crystal	space group	method	remark	result
Zn<sub>2</sub>SiO<sub>4</sub>	Pnma	DFT (r2SCAN)	elastically unstable	elastic constant (C44) 42.7 GPa; elastic constant (C55) 53.1 GPa; elastic constant (C66) -4.9 GPa
Pt<sub>3</sub>Co<sub>4</sub>	I4/mmm	DFT (r2SCAN)	-	interband ε2 (3 eV) 12; interband ε2 (5 eV) 5.7
PtFe<sub>4</sub>Ti	F-43m	r2SCAN+SOC	-	orbital moments (spins along a, Ti) -0.050 μB; orbital moments (spins along a, Fe) 0.061 μB; orbital moments (spins along a, Pt) 0.122 μB
Mn<sub>2</sub>Ra<sub>3</sub>S<sub>6</sub>	I4/mmm	hybrid DFT (HSE06)	-	theoretical band gap 0.00 eV